Calculated properties

RbTaW4S10 (Amm2) / HSE06 hybrid DFT / theoretical fundamental gap including spin–orbit effects 1.91 eV
Ba23 F24 Hf1 N8 (Cm) / r2SCANh / theoretical fundamental gap including spin–orbit effects 1.33 eV / crystallographic density Dx 5.13 g/cc / ΔE vs. competing phases 87 meV per atom
Be6 Cd27 Ga2 S35 (P1) / r2SCANh / theoretical fundamental gap including spin–orbit effects 1.09 eV / ΔE vs. competing phases 51 meV per atom
Bi1 Lu4 O36 Ta11 (P1̄) / r2SCANh / theoretical fundamental gap including spin–orbit effects 3.43 eV / crystallographic density Dx 9.11 g/cc / ΔE vs. competing phases 35 meV per atom
Ag1 C12 N24 Na23 (Cm) / HSE06 hybrid DFT / theoretical fundamental gap including spin–orbit effects 3.98 eV
Al16 Li16 S2 Se37 Zn8 (P1) / HSE06 hybrid DFT / theoretical fundamental gap including spin–orbit effects 3.17 eV
In7 O12 Sc1 (R3) / HSE06 hybrid DFT / theoretical fundamental gap including spin–orbit effects 3.21 eV
Al35 B12 N48 Sb1 (P1) / HSE06 hybrid DFT / theoretical fundamental gap including spin–orbit effects 3.12 eV
Ag5 Au1 Bi1 Cs12 Se2 Ta5 Te22 (C2) / HSE06 hybrid DFT / theoretical fundamental gap including spin–orbit effects 0.95 eV
Ca5 Mo6 O30 Zn7 (P1̄) / HSE06 hybrid DFT / theoretical fundamental gap including spin–orbit effects 4.09 eV
TlLa15In15RhO48 (P1) / HSE06 hybrid DFT / theoretical fundamental gap including spin–orbit effects 2.52 eV / crystallographic density Dx 7.32 g/cc / ΔE vs. competing phases 8 meV per atom
LiMg15Al2Te18 (P-1) / HSE06 hybrid DFT / theoretical fundamental gap including spin–orbit effects 2.82 eV
Br1 Cs6 F35 Nb1 Ta5 (P1) / HSE06 hybrid DFT / theoretical fundamental gap including spin–orbit effects 4.38 eV
O40 Sn1 Sr15 W8 (P1) / r2SCANh / theoretical fundamental gap including spin–orbit effects 3.39 eV / ΔE vs. competing phases 28 meV per atom
B16 O47 Rh16 S1 (P1) / B3LYP / theoretical fundamental gap including spin–orbit effects 2.51 eV / crystallographic density Dx 5.77 g/cc / ΔE vs. competing phases 42 meV per atom
In8Ga24BiP31 (R3m) / r2SCANh / theoretical fundamental gap including spin–orbit effects 1.72 eV / crystallographic density Dx 4.49 g/cc / ΔE vs. competing phases 42 meV per atom
Al25 N27 Y2 (F222) / HSE06 hybrid DFT / theoretical fundamental gap including spin–orbit effects 3.71 eV
Bi4 Cs5 La1 Te10 (C2/m) / HSE06 hybrid DFT / theoretical fundamental gap including spin–orbit effects 1.19 eV
Cd7TlP16 (P1) / r2SCANh / theoretical fundamental gap including spin–orbit effects 1.17 eV / crystallographic density Dx 4.36 g/cc / ΔE vs. competing phases 39 meV per atom
La8 Pd9 Se12 (I4̄2d) / HSE06 hybrid DFT / theoretical fundamental gap including spin–orbit effects 1.93 eV
Al13 Ga8 Li8 Mg2 N31 Si1 Sr8 (P1) / HSE06 hybrid DFT / theoretical fundamental gap including spin–orbit effects 3.25 eV
Ag16 Al7 B8 Bi1 Se32 (P1) / r2SCANh / theoretical fundamental gap including spin–orbit effects 1.42 eV / crystallographic density Dx 5.57 g/cc / ΔE vs. competing phases 56 meV per atom
NaLiZn4Ta4F30 (P2/c) / HSE06 hybrid DFT / theoretical fundamental gap including spin–orbit effects 6.63 eV
B6 Ba4 Ca3 Mg1 N12 Na2 (C2/m) / HSE06 hybrid DFT / theoretical fundamental gap including spin–orbit effects 3.49 eV